| formula | symmetry | system | method | remark | result |
|---|---|---|---|---|---|
| ZnInGaO4 | R3m | W on Zn's site, ordered model, charge +4, no free-carrier scattering, 1e20 defects/cm³, averaged over directions | r²SCAN + T-matrix and Boltzmann transport | this method missed its lab check on dopants that give free carriers; the real, disordered material conducts heat much less well | κ_lat at room temperature with the defects modeled as pure mass disorder 19.3 W/(m·K) |
| an isolated pair of neutral Ge and Hg atoms | - | lowest electronic state found, relative to the separate atoms | scalar-relativistic r²SCAN | not checked against measurements | V(r = 0.35 Å) 8836.3 eV; V(r = 0.4 Å) 6074.7 eV; V(r = 0.45 Å) 4293.8 eV; V(r = 0.5 Å) 3071.2 eV; V(r = 0.6 Å) 1615.0 eV; V(r = 0.7 Å) 910.8 eV |